Simulation summary

ClK₃O (No. 221)
functional: DFT-r2SCAN
energy of formation: -1.6 eV per atom

BaI₄K₂ (No. 9)
functional: r2SCAN+rVV10
energy of formation: -1.9 eV per atom

CSY₂ (No. 166)
functional: DFT-r2SCAN
energy of formation: -1.5 eV per atom

DyI₆KLi₂ (No. 146)
functional: r2SCAN+rVV10
energy of formation: -1.5 eV per atom

Heusler Ni2ZrGa (Fm-3m)
functional: DFT-PBE
energy of formation: -0.5 eV per atom

PtZnGa (F-43m)
functional: DFT-r2SCAN
energy of formation: -0.5 eV per atom

AlKMgSb₂ (No. 119)
functional: HSEsol
energy of formation: -0.5 eV per atom

CaO₄Y₂ (No. 227)
functional: DFT-r2SCAN
energy of formation: -3.6 eV per atom